DFT results

| crystal | space group | case | functional | remark | result |
|---|---|---|---|---|---|
| palladinite (palladous oxide) | - | +1% [001] uniaxial strain | LDA | - | elastic strain energy 0.697 meV/atom; axial stress under uniaxial loading (tensile positive) 1.982 GPa |
| RbLiCdS2 | I-4m2 | - | PBEsol | - | V/N 23.5 Å3/atom |
| monoclinic InGaSe2Te | Cm | (001)-plane biaxial strain: -0.75% | rVV10 | - | calculated energy band gap 0.00 eV |
| CuPt-ordered In2AsSb | R3m | - | PBEsol | - | V/N 31.4 Å3/atom |
| CaNi2Cd | R-3m | on the lattice of BaNi2Cd | r2SCAN | - | average nearest-neighbor distance 2.648 Å; mean bond length between the Ca site and its 2 nearest neighbours 2.886 Å |
| hexagonal CrSnO2 | P63/mmc | (11-20)-plane biaxial strain: +1.5% | HSE06 | - | V/N 13.5 Å3/atom |
| orthorhombic RbNa2H3 | Immm | - | LDA | doubtful | conduction-band effective mass 0.60 m_e |
| Ga3AlN3Sb | P3m1 | - | r2SCAN | - | lowest zone-centre optic mode frequency (negative when imaginary) 39.20 1/cm |
| tetragonal MoCuAl | I4mm | - | PBEsol | - | electronic density of states near the Fermi level (within about 0.2 eV) 0.511 states/eV per atom; average electron speed at the Fermi level 4.741 10⁵ m/s; ħω_p (directional average) 5.136 eV; ab-plane unscreened plasma frequency 5.572 eV; Drude plasma frequency for light polarized along c 4.129 eV; ρ × λ (directional average) 10.22 10⁻¹⁶ Ω m² |
| cubic Ba2SiGeO6 | Fm-3m | - | rigid-ion Morse (force field) | - | V/N 11.7 Å3/atom |
| CaSnSe2 | R-3m | - | LDA | without LO-TO splitting | highest Γ-point phonon frequency 216 1/cm |
| rhombohedral Be3MgSeTe3 | R3m | - | HSE06 | - | unit cell dimension a 4.013 Å; lattice parameter c 40.37 Å; density 4.540 g cm⁻³; average nearest-neighbor distance 2.405 Å; min. Mg–1NN distance 2.667 Å; distance from Mg to its farthest first-shell neighbor 2.788 Å |
| hexagonal TiRuAl | P-62m | - | r2SCAN | - | V/N 15.0 Å3/atom |
| orthorhombic InGaAsSb | I212121 | - | PBEsol | - | E_f -0.15 eV atom⁻¹ |
| monoclinic CoPd3Ni8 | C2/m | - | PBEsol | - | bulk elastic modulus 220 GPa |
| hexagonal SrPdNi4 | P-6m2 | - | PET-OMat-S (machine-learned potential) | - | bulk elastic modulus 109 GPa |